We ran hybrid DFT (HSE06) on Co7Ge3 [C2/m] (remark: doubtful: it includes the strain energy of another functional's geometry) and found that its E_form is 0.01 eV atom⁻¹.